Computed values

formula & symmetry & case & theory & remark & result \\
\hline
clean NiSi(010) (Pnma setting, b the shortest axis) & - & surface Ni atom (bonded to 4 Si, and to N of the adsorbate; 0.4 Å above the adsorbate-free surface's top heavy atom) beside reacted N2O (split into N2 (on Ni) and O (on Si)), coverage 0.89 per nm² & r²SCAN on r²SCAN+rVV10 geometries & the thin slab distorts; the surface is metastable, as it has a lower form; other products may be lower & Bader charge of Ni (ground state) -0.23 e; Bader charge of Ni (with the core hole, counting its charge) 0.07 e \\
bare NiAl(110) & - & surface Ni atom (bonded to 6 Al and 3 Ni, and to C of the adsorbate; 0.1 Å below the adsorbate-free surface's top heavy atom) beside intact adsorbed HCHO, coverage 1.08 per nm² & r²SCAN on r²SCAN+rVV10 geometries & - & Bader charge of Ni (ground state) -1.24 e; Bader charge of Ni (with the core hole, counting its charge) -0.69 e \\
Ta & Im3̄m & nickel diffusing by the vacancy mechanism, on Ta's site, paired with a vacancy of Ta & DFT-r2SCAN & - & Bader charge of Ni (at the transition state) -0.73 e; magnetic moment of Ni (at the transition state) 0.4 μB; relaxation volume (at the transition state) -12.8 Å³; shortest Ni-Ta distance (at the transition state) 2.71 Å \\
Ta4N3 & I4/mmm & Ni migration by the vacancy mechanism, an ordered alloy, on Ta's site, paired with a vacancy of Ta & DFT-r2SCAN & - & Bader charge of Ni (at the transition state) -0.08 e; magnetic moment of Ni (at the transition state) 0.0 μB; relaxation volume (at the transition state) -3.1 Å³; shortest Ni-N distance (at the transition state) 2.25 Å; shortest Ni-Ta distance (at the transition state) 2.51 Å \\
Nb₂N & P3̄1m & migration of the nickel interstitial & DFT-r2SCAN & - & Bader charge of Ni (at the transition state) -0.94 e; magnetic moment of Ni (at the transition state) 0.0 μB; relaxation volume (at the transition state) 12.0 Å³; shortest Ni-Nb distance (at the transition state) 2.10 Å \\
one excess Ni atom in hydrogenated a-SiN at 20 at.% H & - & charge 0, mean over cells & DFT-r2SCAN & the glass is a bond-switching model & Bader charge of Ni (at the start of migration) -0.08 e; net spin moment (at the start of migration) 0 μB; distance from Ni to its nearest atom (at the start of migration) 1.51 Å; strain energy of the glass (at the start of migration) 2.54 eV \\
Mo₂C & Pbcn & nickel diffusing by the vacancy mechanism, on Mo's site, paired with a vacancy of Mo, axes a < c < b & DFT-r2SCAN & - & Bader charge of Ni (in the lowest state) 0.27 e; magnetic moment of Ni (in the lowest state) 0.0 μB; relaxation volume (in the lowest state) -7.9 Å³; shortest Ni-C distance (in the lowest state) 1.98 Å \\
W₂C & P3̄1m & nickel diffusing by the vacancy mechanism, on W's site, paired with a vacancy of W & DFT-r2SCAN & - & Bader charge of Ni (in the lowest state) 0.28 e; magnetic moment of Ni (in the lowest state) 0.0 μB; relaxation volume (in the lowest state) -7.2 Å³; shortest Ni-C distance (in the lowest state) 1.95 Å \\
WC & P6̄m2 & migration of the nickel interstitial & DFT-r2SCAN & - & Bader charge of Ni (in the lowest state) -0.33 e; magnetic moment of Ni (in the lowest state) 0.0 μB; relaxation volume (in the lowest state) 12.8 Å³; shortest Ni-C distance (in the lowest state) 1.83 Å; shortest Ni-W distance (in the lowest state) 2.33 Å \\
single Ni atom on S-deficient freestanding monolayer 1T-ZrS₂, with a closest pair of S atoms removed from the top and bottom surfaces & - & where it lands & r²SCAN+rVV10 & - & Bader charge of Ni -0.56 e; shortest Ni-S distance 2.21 Å; shortest Ni-Zr distance 2.55 Å \\
TiB₂ & P6/mmm & nickel atom occupying a titanium lattice site (Ni_{Ti}) & DFT-r2SCAN & - & Bader charge of Ni 0.43 e; magnetic moment of Ni 0.0 μB; relaxation volume -0.7 Å³; shortest Ni-B distance 2.22 Å \\
Al & Fm3̄m & Ni_Al at the (111) CTB & r²SCAN (VASP) & - & Bader charge of Ni (on the site nearest the fault plane) -1.1 e; shortest Ni-Al distance (on the site nearest the fault plane) 2.747 Å; displacement of Ni off its site (on the site nearest the fault plane) 0.00 Å; Bader charge of Ni (far from the fault) -1.0 e; shortest Ni-Al distance (far from the fault) 2.737 Å; displacement of Ni off its site (far from the fault) 0.00 Å \\